First-principles data

HSE06 hybrid DFT run on Cs2Rb2I3Br (space group Cm) (remark: doubtful: it includes the strain energy of another functional's geometry) finished: energy of mixing from CsRbBr2 and CsRbI2 in the P-6m2 structure = 5.607 meV/atom